S diffusion along the coincidence interface of Cu(111) with β-Si3N4(0001), near-coincidence 9:1 cell, rotated through 0°, Si3N4 layer under -0.3% and -0.3% in-plane strain by DFT (r2SCAN) (remark: this method missed its lab check; an idealized interface) => energy of the substitutional S above the most stable state of S there 0.00 eV, energy of the pair of substitutional S and a vacancy on Cu sites above the most stable state of S there 0.01 eV, energy of the S interstitial or interstitialcy above the most stable state of S there 0.26 eV